Simulation summary

Formula & Space group & Case & Method & Remark & Result \\
\hline
Ti$_3$V$_2$C$_5$ & C2/m & - & LDA & - & calculated band gap 0.00 eV \\
NaBGeO$_4$ & I-4 & Zn atom occupying a Na lattice site (Zn$_{\mathrm{Na}}$), 1-in-8 replacement & HSE06 & doubtful: it includes the strain energy of another functional's geometry & substitution energy 4.26 eV \\